Relaxed structures from a DFT study of these cases:
- (cyclopentadienyl)tris(dimethylamido)hafnium adsorbed on a full inhibitor layer of (dimethylamino)dimethyl(octyl)silane (bound by SiMe2(nOct)(NMe2) + H* → SiC10H23* + C2H7N; 2.8 per nm²) on amorphous SiO2 with 4.1 OH per nm²
- the reaction O-[C10H23Si]* + HfCp(NMe2)3 → O-Hf(C5H5)(NMe2)2* + [C10H23Si]NMe2 (HfCp(NMe2)3 = (cyclopentadienyl)tris(dimethylamido)hafnium) at a full inhibitor layer of (dimethylamino)dimethyl(octyl)silane (bound by SiMe2(nOct)(NMe2) + H* → SiC10H23* + C2H7N; 2.8 per nm²) on amorphous SiO2 with 4.1 OH per nm²
- the reaction O-H* + HfCp(NMe2)3 → O-Hf(C5H5)(NMe2)2* + HNMe2 (HfCp(NMe2)3 = (cyclopentadienyl)tris(dimethylamido)hafnium) at a full inhibitor layer of (dimethylamino)dimethyl(octyl)silane (bound by SiMe2(nOct)(NMe2) + H* → SiC10H23* + C2H7N; 2.8 per nm²) on amorphous SiO2 with 4.1 OH per nm²
- (cyclopentadienyl)tris(dimethylamido)hafnium adsorbed on a full inhibitor layer of (dimethylamino)dimethyl(octyl)silane (bound by SiMe2(nOct)(NMe2) + H* → SiC10H23* + C2H7N; 2.8 per nm²), less one molecule per cell, on amorphous SiO2 with 4.1 OH per nm²
- the reaction O-H* + HfCp(NMe2)3 → O-Hf(C5H5)(NMe2)2* + HNMe2 (HfCp(NMe2)3 = (cyclopentadienyl)tris(dimethylamido)hafnium) at a full inhibitor layer of (dimethylamino)dimethyl(octyl)silane (bound by SiMe2(nOct)(NMe2) + H* → SiC10H23* + C2H7N; 2.8 per nm²), less one molecule per cell, on amorphous SiO2 with 4.1 OH per nm²
- the reaction O-[C10H23Si]* + HfCp(NMe2)3 → O-Hf(C5H5)(NMe2)2* + [C10H23Si]NMe2 (HfCp(NMe2)3 = (cyclopentadienyl)tris(dimethylamido)hafnium) at a full inhibitor layer of (dimethylamino)dimethyl(octyl)silane (bound by SiMe2(nOct)(NMe2) + H* → SiC10H23* + C2H7N; 2.8 per nm²), less one molecule per cell, on amorphous SiO2 with 4.1 OH per nm²

They can include metastable forms and reference structures, such as a clean host or a free molecule. Learned potentials proposed many of the starting structures, and made any amorphous part.

A slab (C39H94HfN2O60Si32), relaxed in r2SCAN+rVV10 with the first 34 atoms held:
228
Lattice="12.0481 0 0 -0.1842 12.0409 0 0 0 35" pbc="T T F"
H 6.495 8.504 6
H 1.397 2.37 6.221
H 5.891 4.253 6.189
H 11.44 11.547 6.236
O 0.269 11.591 6.618
O 0.771 2.226 6.933
O 8.161 3.645 7.092
H 10.633 4.226 7.212
Si 6.606 3.958 7.436
Si 6.571 8.685 7.449
Si 0.771 0.764 7.654
O 7.192 10.182 7.743
H 2.94 4.14 7.884
Si 9.444 3.98 8.027
O 5.941 2.668 8.147
O 7.549 7.546 8.092
O 5.076 8.57 8.086
O 2.237 0.405 8.21
O 6.488 5.182 8.481
O 9.145 0.083 8.704
O 11.695 0.874 8.784
O 9.067 5.368 8.81
O 3.884 10.753 8.875
O 9.703 2.679 8.951
Si 7.654 6.183 8.968
Si 7.948 10.878 9.001
Si 3.326 0.06 9.346
Si 10.2 1.178 9.301
Si 4.285 9.267 9.312
O 8.806 9.659 9.647
O 2.968 8.441 9.835
O 6.863 11.426 10.101
O 5.329 9.28 10.562
O 2.308 11.819 10.685
Si 3.027 4.301 9.331
O 3.044 5.896 9.461
O 4.477 1.161 9.662
Si 5.376 2.51 9.678
O 4.391 3.74 9.993
O 1.807 3.62 10.157
O 7.314 6.455 10.521
Si 2.851 7.021 10.573
O 6.536 2.614 10.834
O 10.317 1.079 10.903
Si 9.179 9.466 11.216
O 1.397 6.78 11.254
O 11.726 3.247 11.53
O 10.659 10.019 11.454
O 4.119 7.039 11.598
Si 1.294 3.324 11.667
Si 7.087 11.489 11.702
O 9 7.96 11.75
Si 10.469 2.322 11.932
O 9.047 3.152 11.871
Si 4.963 8.405 11.919
Si 7.659 7.065 11.972
Si 1.989 0.308 12.123
O 7.945 0.849 12.086
Si 7.584 2.42 12.069
O 8.143 10.341 12.105
O 1.977 1.942 12.211
O 0.283 11.877 12.288
O 6.405 7.969 12.507
O 1.655 4.586 12.652
Si 1.123 6.132 12.722
Si 11.412 10.641 12.738
O 5.812 11.325 12.679
O 3.973 9.279 12.851
O 7.943 5.922 13.056
O 0.308 9.427 13.233
O 11.649 6.167 13.289
O 2.693 11.621 13.268
O 10.767 1.821 13.425
O 7.1 2.771 13.575
O 1.89 7.194 13.702
H 9.348 3.853 13.755
O 10.336 11.244 13.805
Si 3.342 10.291 13.948
H 7.852 10.186 14.179
Si 1.116 8.513 14.296
Si 5.929 11.306 14.328
Si 10.325 0.69 14.499
O 9.2 4.221 14.633
Si 8.487 5.678 14.575
H 5.661 8.346 14.818
O 7.127 10.329 14.8
O 6.239 0.749 14.899
O 8.792 1.034 14.871
Si 11.237 6.54 14.851
O 9.647 6.797 14.885
O 2.264 9.493 14.875
O 4.526 10.771 14.922
Si 7.401 1.89 14.955
H 4.62 6.928 15.033
O -0.021 7.922 15.287
C 5.208 7.688 15.555
O 7.319 5.786 15.653
O 11.288 0.753 15.777
O 11.706 5.386 15.841
H 2.774 5.633 15.763
H 1.486 2.88 15.902
H 4.524 8.282 16.167
H 10.575 9.685 16.184
H 4.256 0.95 16.31
H 8.307 8.524 16.296
O 7.224 2.629 16.353
H 9.164 10.704 16.473
H 4.002 3.593 16.635
Si 6.533 6.914 16.589
H 1.522 11.302 16.57
H 11.995 2.708 16.722
C 2.325 5.9 16.722
H 2.162 6.98 16.723
C 0.945 3.133 16.818
C 10.133 10.405 16.876
Si 0.748 4.959 17.014
H 6.931 11.523 17.15
C 7.822 8.107 17.179
Si 11.223 11.876 17.167
C 4.231 1.471 17.254
H 0.521 9.191 17.345
C 4.102 2.869 17.43
H 3.056 5.687 17.502
C 0.929 11.302 17.491
H 1.458 2.65 17.65
H 5.081 5.28 17.679
H 7.327 8.952 17.663
H 3.051 9.657 17.82
H 9.946 9.882 17.814
H 9.86 7.871 17.9
C 5.755 6.058 18.03
H 8.94 6.402 17.967
C 8.861 7.485 18.129
C 0.924 9.882 18.089
Hf 6.41 2.257 18.161
C 7.092 11.397 18.224
H 1.425 12.007 18.169
H 8.02 10.83 18.346
H 8.834 3.335 18.369
C 4.348 0.879 18.533
H 9.719 1.026 18.535
C 10.788 0.812 18.621
H 10.976 4.952 18.555
C -0.062 5.37 18.646
H 5.169 6.779 18.611
H 2.278 8.278 18.582
C 2.287 9.374 18.557
H 6.276 10.764 18.614
H 11.328 1.753 18.749
H 6.484 5.588 18.687
H 11.844 6.456 18.716
H 4.297 11.867 18.729
C 4.133 3.138 18.818
N 7.366 0.622 18.909
H 0.229 9.832 18.939
C 8.521 3.742 19.339
H 4.078 4.113 19.28
H 8.725 4.82 19.313
H 10.935 0.225 19.533
C 4.287 1.908 19.501
N 7.113 3.484 19.598
H 2.506 5.829 19.637
C 8.555 7.753 19.6
H 4.796 9.613 19.571
H 8.392 8.829 19.741
H 0.963 3.817 19.768
C 0.602 4.842 19.924
H 7.604 7.276 19.871
C 2.692 9.868 19.939
H 2.676 10.964 19.97
H 9.17 3.292 20.106
C 7.628 0.411 20.317
H 9.966 6.272 20.282
C 1.758 5.7 20.429
H 10.542 7.915 20.41
H 4.049 8.265 20.397
C 4.066 9.361 20.353
C 9.652 7.286 20.55
H 8.313 11.791 20.458
H 4.377 1.777 20.57
H 11.905 4.773 20.726
H 1.388 6.709 20.656
H 1.945 9.534 20.671
H 7.83 1.357 20.821
C 6.686 4.086 20.832
H 6.82 5.18 20.822
H 6.592 11.97 20.824
H 5.634 3.88 21.024
H 6.637 9.686 21.23
H 2.747 4.08 21.43
H 4.359 6.004 21.375
H 4.54 11.015 21.637
H 7.268 3.706 21.687
C 2.424 5.103 21.662
C 4.553 9.917 21.682
C 9.243 7.293 22.016
H 5.963 8.36 22.148
C 5.954 9.452 22.054
C 3.617 5.898 22.178
H 8.414 6.586 22.155
H 8.846 8.279 22.284
H 3.3 6.917 22.433
H 1.679 5.007 22.462
H 10.917 6.049 22.518
H 3.85 9.643 22.479
C 10.392 6.912 22.945
H 11.122 7.731 22.968
H 4.563 4.221 23.135
H 6.224 6.103 23.096
C 6.46 10.093 23.338
H 6.444 11.184 23.257
C 4.274 5.249 23.389
H 7.484 9.795 23.568
C 5.497 5.994 23.909
H 3.536 5.159 24.196
H 5.207 7.012 24.194
H 5.834 9.818 24.19
H 9.326 5.678 24.342
C 9.961 6.571 24.369
H 8.252 7.895 24.592
H 6.492 4.291 24.806
H 10.846 6.299 24.953
H 9.791 8.627 25.044
C 6.151 5.29 25.089
C 9.214 7.699 25.069
H 7.013 5.844 25.463
H 5.445 5.173 25.915
H 9.018 7.457 26.115

A slab (C41H101HfN3O60Si32), relaxed in r2SCAN+rVV10 with the first 34 atoms held:
238
Lattice="12.0481 0 0 -0.1842 12.0409 0 0 0 35" pbc="T T F"
H 6.495 8.504 6
H 1.397 2.37 6.221
H 5.891 4.253 6.189
H 11.44 11.547 6.236
O 0.269 11.591 6.618
O 0.771 2.226 6.933
O 8.161 3.645 7.092
H 10.633 4.226 7.212
Si 6.606 3.958 7.436
Si 6.571 8.685 7.449
Si 0.771 0.764 7.654
O 7.192 10.182 7.743
H 2.94 4.14 7.884
Si 9.444 3.98 8.027
O 5.941 2.668 8.147
O 7.549 7.546 8.092
O 5.076 8.57 8.086
O 2.237 0.405 8.21
O 6.488 5.182 8.481
O 9.145 0.083 8.704
O 11.695 0.874 8.784
O 9.067 5.368 8.81
O 3.884 10.753 8.875
O 9.703 2.679 8.951
Si 7.654 6.183 8.968
Si 7.948 10.878 9.001
Si 3.326 0.06 9.346
Si 10.2 1.178 9.301
Si 4.285 9.267 9.312
O 8.806 9.659 9.647
O 2.968 8.441 9.835
O 6.863 11.426 10.101
O 5.329 9.28 10.562
O 2.308 11.819 10.685
Si 2.996 4.296 9.342
O 2.945 5.887 9.524
O 4.476 1.167 9.668
Si 5.366 2.523 9.664
O 4.379 3.752 9.988
O 1.794 3.561 10.153
O 7.342 6.457 10.53
Si 2.817 7.039 10.623
O 6.585 2.659 10.751
O 10.378 1.085 10.902
Si 9.211 9.495 11.209
O 1.401 6.819 11.402
O 10.703 10.031 11.415
O 4.131 7.048 11.596
O 11.792 3.235 11.679
Si 1.366 3.317 11.703
O 9.036 7.99 11.739
Si 7.102 11.514 11.695
O 9.125 3.144 11.884
Si 4.984 8.404 11.922
O 7.987 0.879 11.99
Si 10.534 2.276 11.988
Si 7.631 2.446 11.973
Si 7.702 7.095 11.967
Si 2.037 0.302 12.141
O 8.16 10.364 12.098
O 2.047 1.931 12.23
O 0.339 11.854 12.363
O 6.431 7.971 12.51
O 1.836 4.593 12.62
Si 11.451 10.601 12.731
O 5.844 11.413 12.701
Si 1.26 6.108 12.882
O 4.031 9.276 12.886
O 8.045 5.991 13.074
O 0.34 9.375 13.215
O 2.796 11.646 13.255
O 7.051 2.818 13.435
O 10.778 1.694 13.468
H 9.425 3.888 13.595
O 11.917 5.951 13.703
O 2.024 7.243 13.788
O 10.309 11.153 13.757
H 5.417 6.167 13.977
Si 3.408 10.318 13.963
H 7.842 10.265 14.087
Si 1.186 8.551 14.329
Si 5.948 11.402 14.357
Si 10.195 0.563 14.479
O 9.423 4.251 14.491
Si 8.71 5.712 14.532
O 8.665 1.031 14.689
Si 7.335 1.956 14.813
H 1.709 3.554 14.822
H 4.801 4.729 14.767
O 7.22 10.506 14.786
O 6.15 0.859 14.938
H 0.82 2.047 14.902
C 4.955 5.804 14.897
O 9.826 6.819 14.922
O 2.297 9.582 14.886
O 4.597 10.756 14.944
H 3.985 6.291 14.981
H -0.047 3.578 15.067
Si 11.415 6.537 15.196
C 0.874 3.056 15.315
O 0.102 8.003 15.376
O 7.593 5.648 15.678
H 6.383 8.569 15.654
O 10.867 0.427 15.933
H 7.494 3.828 16
O 7.263 2.891 16.111
H 2.012 5.555 16.057
H 8.977 9.734 16.058
Si 6.133 6.195 16.288
H 3.376 4.486 16.433
H 2.111 0.769 16.536
O 11.751 5.703 16.501
H 10.633 9.293 16.535
H 3.327 1.994 16.608
C 6.194 8.022 16.577
C 9.74 9.847 16.826
C 2.626 5.157 16.859
H 5.237 8.375 16.975
Si 1.178 2.902 17.135
H 1.788 7.604 17.133
C 2.505 1.555 17.198
H 9.43 7.257 17.163
H 7.902 0.097 17.271
H 3.159 5.976 17.346
H 6.972 8.298 17.293
Si 10.122 11.598 17.269
H 4.981 0.595 17.422
H 9.105 4.608 17.39
H 11.041 1.907 17.604
H 3.851 11.176 17.617
H 9.344 9.388 17.738
H 5.236 4.446 17.806
N 1.791 4.453 17.845
H 1.341 9.156 17.825
C 8.751 0.353 17.912
C 5.946 5.269 17.91
H 8.792 1.441 17.987
H 11.015 3.551 18.015
C 4.341 0.053 18.13
C 11.649 2.661 18.086
H 6.91 4.785 18.092
C 9.494 6.687 18.072
C 1.69 8.143 18.07
H 0.385 0.287 18.233
C 9.316 5.296 18.193
C 3.104 0.896 18.442
H -0.025 10.622 18.422
H 2.693 8.249 18.518
C 11.508 11.584 18.527
H 3.576 3.594 18.611
Hf 11.81 5.735 18.651
H 2.362 0.254 18.92
H 8.348 11.996 18.907
C 2.686 4.116 18.972
H 4.612 6.566 19.038
N 0.789 7.462 18.977
H 6.491 1.387 19.113
H 11.784 2.403 19.134
C 5.607 6.113 19.144
H 5.718 10.991 19.125
H 3.369 1.647 19.187
H 6.305 6.954 19.224
C 9.801 7.197 19.354
C 4.981 11.764 19.374
C 9.498 4.948 19.547
H 3.006 5.03 19.465
H 10.014 8.23 19.584
H 2.171 3.493 19.701
C 5.908 0.938 19.926
H 9.381 3.958 19.957
H 0.085 9.196 19.967
C 11.139 11.792 20.002
H 10.66 0.619 20.115
H 5.196 1.71 20.243
C 0.609 8.255 20.179
H 4.335 11.334 20.151
H 5.079 4.377 20.281
C 9.802 6.125 20.267
C 5.652 5.297 20.436
H 10.563 10.933 20.373
H 1.01 0.874 20.535
N 0.395 4.953 20.531
H 8.39 1.987 20.556
H 6.686 4.973 20.604
H 1.58 8.519 20.623
H 1.049 11.186 20.645
H 11.033 3.39 20.805
H 2.024 6.269 20.822
H 7.252 11.774 20.847
H 0.04 7.711 20.933
C 0.335 11.992 20.861
C 6.835 0.62 21.091
H 7.571 7.335 21.152
C 11.847 3.896 21.317
C 1.474 5.487 21.339
H 10.019 6.183 21.323
C 7.771 1.772 21.436
H 4.481 6.862 21.371
H 7.182 2.678 21.62
H 0.541 3.123 21.577
H 2.198 4.707 21.634
C 5.123 6.028 21.682
H 9.591 8.921 21.688
H 6.424 8.514 21.768
H 2.708 1.316 21.851
H 6.246 0.346 21.975
C 7.064 7.672 22.063
H 4.476 5.352 22.247
H 8.4 10.119 22.196
H 11.45 4.27 22.279
H 1.088 5.912 22.283
C 0.281 0.003 22.363
H 4.815 2.605 22.409
H 9.26 0.579 22.464
C 8.996 9.267 22.536
H 11.731 0.887 22.614
C 8.662 1.478 22.634
C 6.201 6.551 22.627
H 11.548 11.174 22.661
H 9.349 2.301 22.84
C 2.458 1.241 22.917
H 6.849 5.715 22.92
H 1.972 11.153 22.928
C 8.104 8.155 23.068
C 1.583 0.017 23.166
H 1.89 2.147 23.162
H 9.686 9.631 23.3
H 4.334 0.341 23.449
H 8.722 7.304 23.377
H 8.064 1.309 23.533
C 4.59 2.484 23.473
H 5.726 6.904 23.55
C 3.755 1.234 23.715
H 4.051 3.379 23.796
H 5.539 2.454 24.011
H 7.591 8.497 23.974
H 1.168 12.001 24.235
H 3.527 1.141 24.782

A slab (C29H72HfN2O60Si31), relaxed in r2SCAN+rVV10 with the first 34 atoms held:
195
Lattice="12.0481 0 0 -0.1842 12.0409 0 0 0 35" pbc="T T F"
H 6.495 8.504 6
H 1.397 2.37 6.221
H 5.891 4.253 6.189
H 11.44 11.547 6.236
O 0.269 11.591 6.618
O 0.771 2.226 6.933
O 8.161 3.645 7.092
H 10.633 4.226 7.212
Si 6.606 3.958 7.436
Si 6.571 8.685 7.449
Si 0.771 0.764 7.654
O 7.192 10.182 7.743
H 2.94 4.14 7.884
Si 9.444 3.98 8.027
O 5.941 2.668 8.147
O 7.549 7.546 8.092
O 5.076 8.57 8.086
O 2.237 0.405 8.21
O 6.488 5.182 8.481
O 9.145 0.083 8.704
O 11.695 0.874 8.784
O 9.067 5.368 8.81
O 3.884 10.753 8.875
O 9.703 2.679 8.951
Si 7.654 6.183 8.968
Si 7.948 10.878 9.001
Si 3.326 0.06 9.346
Si 10.2 1.178 9.301
Si 4.285 9.267 9.312
O 8.806 9.659 9.647
O 2.968 8.441 9.835
O 6.863 11.426 10.101
O 5.329 9.28 10.562
O 2.308 11.819 10.685
Si 3.018 4.302 9.337
O 3.01 5.897 9.486
O 4.476 1.164 9.664
Si 5.37 2.516 9.669
O 4.39 3.748 9.991
O 1.81 3.606 10.167
O 7.318 6.457 10.523
Si 2.843 7.03 10.597
O 6.561 2.637 10.787
O 10.349 1.077 10.9
Si 9.196 9.474 11.212
O 1.412 6.799 11.325
O 10.688 10.003 11.429
O 11.753 3.245 11.575
O 4.129 7.047 11.601
Si 1.322 3.322 11.689
O 9.012 7.966 11.742
Si 7.1 11.493 11.705
Si 10.504 2.301 11.946
O 9.088 3.152 11.864
Si 4.969 8.413 11.923
O 7.982 0.859 12.013
Si 7.616 2.422 12.003
Si 7.665 7.088 11.965
Si 2.009 0.304 12.132
O 8.161 10.349 12.103
O 1.998 1.936 12.223
O 0.307 11.859 12.307
O 6.411 7.98 12.511
O 1.701 4.582 12.666
Si 11.448 10.601 12.721
O 5.858 11.377 12.731
Si 1.166 6.124 12.793
O 4.002 9.284 12.873
O 7.944 5.962 13.069
O 0.355 9.39 13.2
O 2.732 11.629 13.265
O 10.785 1.763 13.431
O 11.706 6.136 13.395
O 7.095 2.765 13.496
H 9.371 3.896 13.617
O 1.936 7.182 13.778
O 10.347 11.176 13.78
H 4.957 5.155 13.908
Si 3.37 10.306 13.965
Si 1.146 8.52 14.319
H 7.905 10.263 14.297
Si 5.944 11.344 14.391
Si 10.292 0.617 14.466
O 9.342 4.265 14.509
Si 8.573 5.696 14.543
O 8.74 0.962 14.749
Si 7.402 1.883 14.862
Si 11.282 6.563 14.944
O 9.677 6.831 14.921
H 5.691 8.049 14.868
O 2.284 9.517 14.882
O 7.138 10.372 14.869
O 4.547 10.77 14.947
O 6.211 0.799 14.977
C 4.756 4.928 14.958
H 4.888 3.853 15.102
H 3.704 5.162 15.147
O -0.007 7.983 15.315
O 7.444 5.623 15.683
O 11.137 0.638 15.818
C 5.526 7.737 15.899
H 0.67 2.972 16.035
O 11.747 5.489 16.019
H 7.602 3.724 16.098
Si 5.841 5.923 16.097
H 10.089 9.645 16.134
H 2.425 2.787 16.233
O 7.359 2.791 16.186
H 4.494 7.987 16.162
H 6.186 8.344 16.521
H 1.343 11.583 16.622
C 1.459 2.76 16.762
H 8.787 10.618 16.834
H 2.349 6.276 16.879
C 9.818 10.286 16.976
H 1.314 1.732 17.117
H 2.207 8.011 17.22
H 0.759 10.029 17.157
Si 11.005 11.707 17.178
C 0.717 11.101 17.383
H 9.06 6.08 17.501
C 2.309 7.019 17.684
H 9.53 3.46 17.853
N 1.438 3.716 17.854
C 5.633 5.392 17.875
H 9.842 9.658 17.872
H 4.574 5.126 17.985
Hf 0.061 5.209 17.953
H 6.18 4.458 18.052
H 3.278 6.997 18.203
H 3.34 11.793 18.231
C 9.623 5.642 18.31
H 9.659 1.119 18.437
H 3.422 3.266 18.419
H 3.024 10.079 18.387
C 9.881 4.26 18.49
C 10.685 0.772 18.578
H 11.339 1.647 18.598
N 1.215 6.746 18.606
H 5.566 7.406 18.687
C 2.811 11.054 18.844
C 1.318 11.351 18.768
C 2.423 3.393 18.863
C 5.996 6.43 18.945
H 5.384 0.734 19
H 7.423 2.341 19.021
H 7.081 6.571 18.97
H 1.346 0.352 19.067
C 10.279 6.347 19.337
H 1.104 8.738 19.286
H 2.187 2.451 19.385
H 10.305 7.421 19.448
H 10.744 0.277 19.55
H 0.783 10.756 19.518
H 2.486 4.188 19.611
C 10.676 4.114 19.657
C 1.228 7.718 19.673
H 5.312 10.392 19.741
H 7.449 11.969 19.685
C 5.586 0.488 20.049
C 7.566 2.053 20.066
H 11.027 3.185 20.078
H 7.992 8.293 20.104
H 10.182 9.69 20.087
C 10.931 5.404 20.173
H 4.411 5.834 20.245
H 2.189 7.697 20.212
C 7.077 0.634 20.314
H 8.624 2.17 20.302
C 5.488 6.03 20.326
C 3.331 11.07 20.276
H 0.435 7.535 20.396
C 4.851 11.149 20.389
H 5.047 1.237 20.645
H 5.946 5.076 20.615
H 7.011 2.765 20.683
H 2.961 10.177 20.792
H 2.898 11.928 20.808
H 11.519 5.625 21.051
H 5.272 8.015 21.135
C 9.987 9.894 21.144
C 7.883 8.462 21.182
H 9.395 10.811 21.191
H 7.259 9.358 21.285
H 7.285 0.346 21.352
C 5.716 7.057 21.433
H 5.151 10.897 21.414
H 7.758 6.364 21.647
H 10.949 10.089 21.623
C 7.181 7.277 21.842
H 9.858 7.827 21.753
C 9.249 8.737 21.802
H 5.152 6.727 22.311
H 7.226 7.434 22.925
H 9.115 8.95 22.869

A molecule (C12H29NSi), relaxed in r2SCAN+rVV10:
43
C12H29NSi
Si -1.331 1.595 -2.451
C -2.546 2.005 -3.816
H -3.094 2.925 -3.598
H -3.286 1.212 -3.949
H -2.031 2.135 -4.77
C -0.07 2.964 -2.286
H 0.492 3.113 -3.21
H -0.583 3.902 -2.059
H 0.645 2.781 -1.482
C 3.199 -2.655 4.833
C 2.445 -2.577 3.513
C 1.611 -1.31 3.38
C 0.856 -1.218 2.06
C 0.015 0.045 1.927
C -0.722 0.136 0.599
C -1.558 1.403 0.455
C -2.339 1.477 -0.861
H 3.881 -1.809 4.944
H 3.788 -3.57 4.909
H 2.508 -2.632 5.679
H 3.154 -2.629 2.679
H 1.791 -3.45 3.409
H 0.897 -1.258 4.211
H 2.263 -0.434 3.487
H 1.572 -1.264 1.23
H 0.209 -2.096 1.95
H 0.661 0.925 2.043
H -0.708 0.09 2.75
H 0.002 0.079 -0.221
H -1.374 -0.739 0.483
H -0.901 2.276 0.546
H -2.25 1.462 1.304
H -3.012 0.612 -0.935
H -3.001 2.352 -0.848
C 0.924 -0.076 -2.823
N -0.503 0.129 -2.847
C -1.238 -1.114 -2.925
H 1.455 0.873 -2.763
H 1.241 -0.695 -1.968
H 1.261 -0.591 -3.733
H -2.313 -0.93 -2.964
H -0.967 -1.679 -3.827
H -1.042 -1.763 -2.057
